DFT results

Within r2SCAN, a (110)-oriented ScSnTaO6 surface in #102 (terminated by 3 O over Sc2Sn2Ta2O6) is found to have a surface energy γ of 1.2 J m-2.
a (01-11)-oriented ordered Ge0.5Si0.5O2 surface in #152 (terminated by half a plane of GeO2 over GeO2 and Si) was studied in r2SCAN, where its Δz of surface Ge (positive away from the slab center) equals -0.33 angstrom.
Within r2SCAN, a randomly mixed alloy of Nb0.067Si0.933C in #216 is found to have an average sphere-integrated spin moment magnitude per Nb atom of 0.34 μ_B.
a (110)-oriented thortveitite-type Mn2As2O7 surface (terminated by 2 O over Mn, from the bulk band edges) was studied in HSE06, where its valence band maximum below the vacuum level equals 7.0 eV.
Within HSE06, F on S's site in AgPS in Pnma (remark: further charges may be stable) is found to have a (-/+) thermodynamic transition level above the valence band edge of 0.65 eV and a (-/+) thermodynamic transition level below the conduction band edge of 0.24 eV.
a (11-20)-oriented Nb9PdAs7 surface in #174 (terminated by As (out of 3 As) over 2 Nb and Nb2As3 and, on the other side, terminated by Nb over 2 As (out of 3 As), Nb, 2 Nb and As) was studied in r2SCAN, where its average surface energy equals 1.80 J m-2 and its average tensile surface stress (τ11 + τ22)/2 equals 0.3 N/m.
C on N's site next to Zr on Al's site in wurtzite AlN in P63mc was studied in PBE0, where its binding energy Eb for (C_{N}–Zr_{Al})[+] formed from C_{N}[0] + Zr_{Al}[+] (> 0 is attractive) equals 0.41 eV, its binding energy Eb for (C_{N}–Zr_{Al})[0] formed from C_{N}[-] + Zr_{Al}[+] (> 0 is attractive) equals 0.96 eV and its binding energy Eb for (C_{N}–Zr_{Al})[-] formed from C_{N}[-] + Zr_{Al}[0] (> 0 is attractive) equals 0.04 eV.
Within r2SCAN with HSE06 band edges, interstitial H in BaSn(PO4)2 in C2/m is found to have a zero-phonon line for hole capture in charge state -1 of 4.20 eV, a relaxation energy for hole capture in charge state -1 of 1.60 eV, a mean phonon energy of the q → q + 1 hole-capture transition with q = -1 of 65 meV, a lower-bound Huang-Rhys factor for capture of a hole by the defect with charge -1 of 24.6, a classical NMP hole-capture barrier (initial charge state -1) of 1.06 eV and an emission peak energy for radiative hole capture in charge state -1 of 2.60 eV.